The neutral sulfur vacancy (V_S) (site 1 of 4) in Hg1 S3 Zn2 (R3, #146) (24-atom simulation cell) was studied in DD-r2SCANH+SOC, where its calculated widest gap near the Fermi level equals 2.473 eV and its calculated gap between filled and empty levels equals 2.473 eV. The neutral sulfur vacancy (V_S) (site 2 of 5) in S5 Se3 Ta1 W3 (P1, #1) (24-atom cell, chemical potentials of the pure elements) was studied in r2SCAN+D3(BJ), where its formation energy equals 3.3 eV. A two-dimensional crystal of S7 Se1 Ta2 W2 (Cm, #8) (1 layer thick) was studied in HISS (remark: doubtful), where its electron affinity equals 5.7 eV. C4 Mo1 Si3 (Fmm2, #42) was studied in r2SCAN, where its volume equals 11 Å³ per atom. Sb substituting for S in Mg4STe3 (Pmn21) (1 in 4) was studied in LDA, where its net spin moment of the cell equals 0.993 μB and its largest spin moment on one atom equals 0.232 μB. Within HSE06, a neutral germanium interstitial (Ge_i) in Ca1 Ge2 P2 (R-3m, #166) (35-atom cell, chemical potentials of the pure elements) (remark: doubtful: it includes the strain energy of another functional's geometry) is found to have a formation energy of 3.8 eV. Within PBEsol, a (100)-oriented slab of Mg1 Sb1 Zr1 (thickness t ≈ 11 Å (ordered-cell indices), Cd substitution at the outermost Mg sites) is found to have a work function of 4.1 eV. The (11-20) facet of Bi1 Cs1 H1 In1 (P3m1, #156) (t_film = 4.8 Å) was studied in PBEsol, where its surface energy equals 0.3 J/m². LaGa4Al (Cmcm) was studied in HSE06, where its density of states within about 0.4 eV of the Fermi level equals 0.367 states/eV per atom. In5 Mg1 O8 (F-43m, #216) was studied in HSE06 (remark: doubtful: it includes the strain energy of another functional's geometry), where its formation energy equals -1.7 eV per atom. Within r2SCAN, substitutional cadmium on the aluminum site (Cd_Al) in Al1 Cu1 S1 Te1 (I2_12_12_1, #24) (1 out of 8) is found to have a substitution energy of 1.0 eV. Au2 Co3 Ru4 (Fmm2, #42) was studied in MACE-MPA-0 (machine-learned potential) (remark: not the ground state), where its shear modulus (Hill average) equals 95.46 GPa, its Young's modulus (Hill average) equals 246.5 GPa, its highest zone-centre vibration of the computed cell equals 215.9 cm⁻¹, its energy of mixing from Ru4Au5 and Ru4Co5 in the I4/mmm structure equals 40.06 meV/atom, its Poisson's ratio (Hill average) equals 0.291 and its longitudinal speed of sound in a polycrystal equals 5.009 km/s. Within rVV10, a sheet of SnPt3S8 (P2/m) (3 layers) is found to have an electron affinity of 5.1 eV. Fe1 Mn3 (I4/mmm, #139) was studied in PBEsol (remark: doubtful), where its magnetic moment equals 0.1 μB per atom. Substitutional gold on the platinum site (Au_Pt) in L12 Pt3Ag (Pm-3m, #221) (1 out of 24) was studied in PBEsol, where its substitution energy equals 0.2 eV. Within LDA, the neutral gallium vacancy (V_Ga) in Cu3 Ga2 Y1 (Cmmm, #65) (36-atom cell, chemical potentials of the pure elements) (remark: doubtful: it includes the strain energy of another functional's geometry) is found to have a formation energy of 2.0 eV. Ba1 In8 Ir2 Rh4 Sr1 (P2/m, #10) was studied in PBEsol, where its bulk modulus equals 77 GPa. Within HSE06, substitutional silver on the ruthenium site (Ag_Ru) in Mo1 Pt3 Ru3 Ta1 (P-6m2, #187) (1 out of 9) (remark: doubtful: it includes the strain energy of another functional's geometry) is found to have a substitution energy of 1.4 eV. Cl6 Ge1 Li2 Pb1 (R3, #146) was studied in PBEsol, where its hole mass (harmonic mean over directions) equals 2.884 m_e, its shear modulus (Hill average) equals 8.25 GPa, its Young's modulus (Hill average) equals 21.67 GPa, its elastic constant C11 equals 33.34 GPa, its elastic constant C12 equals 19.03 GPa and its elastic constant C13 equals 11.44 GPa. Within PBEsol, Cd1 S3 Zn2 (Cmc2_1, #36) is found to have a density of 4.489 g/cm³, a mean distance to the nearest neighbour of 2.355 Å, a lattice constant a of 11.69 Å, a lattice constant b of 6.753 Å, a lattice constant c of 6.361 Å and a mean distance from Cd to its 4 nearest neighbours of 2.524 Å. Within BEEF-vdW, the (110) surface of Ti2Nb3N5 (I4/mmm) (4.3 Å film) is found to have a density of states within about 0.2 eV of the Fermi level of 0.644 states/eV per atom. Within PBEsol, substitutional gold on the antimony site (Au_Sb) in famatinite Cu3SbS4 (1 out of 4) is found to have a density of states within about 0.4 eV of the Fermi level of 0.421 states/eV per atom. Within r2SCAN0, substitutional carbon on the nitrogen site (C_N) in N1 O2 Sr1 Ta1 (I4cm, #108) (1 out of 8) is found to have a calculated gap between filled and empty levels of 2.175 eV, a net spin moment of the cell of 1 μB and a largest spin moment on one atom of 0.367 μB. Within PBEsol, the (001) facet of B19 VPt (t_film = 9.5 Å) is found to have a density of states within about 0.2 eV of the Fermi level of 1.279 states/eV per atom. Within r2SCAN, the (11-20) facet of Al1 C2 In1 V4 (P-6m2, #187) (t_film = 5.9 Å) is found to have a work function of 4.0 eV. Ti2FeIr2PdZn2 (P-4m2) was studied in HISS, where its density of states within about 0.4 eV of the Fermi level equals 0.154 states/eV per atom. The (110) facet of Cu1 Ni2 Ti1 (P4/mmm, #123) (t_film = 10.7 Å) was studied in r2SCAN, where its work function equals 4.7 eV. Within r2SCAN, Y substituting for Hf in HfNb2C2 (C2/m) (1 in 7) is found to have a density of states within about 0.4 eV of the Fermi level of 0.333 states/eV per atom. Within BEEF-vdW, Ge substituting for Se (site 1 of 3) in HfSe3 (P21/m) (1 in 24) (remark: doubtful: it includes the strain energy of another functional's geometry) is found to have a substitution energy of 1.8 eV. Within r2SCAN, Al1 Cu2 Ga5 Ir2 Ni2 (I4mm, #107) is found to have a density of 10.71 g/cm³, a mean distance to the nearest neighbour of 2.542 Å, a lattice constant a of 4.236 Å, a lattice constant c of 17.35 Å, a mean distance from Al to its 8 nearest neighbours of 2.527 Å and a mean distance from Ga to its 8 nearest neighbours of 2.573 Å. Rb2NbBr2I4 (C2/m) was studied in HSE06, where its density of states within about 0.4 eV of the Fermi level equals 0.323 states/eV per atom. A two-dimensional crystal of In8 S3 Se3 Te2 (Cm, #8) (1 layer thick) was studied in r2SCAN+D3(BJ)-ATM, where its formation energy equals -0.6 eV per atom.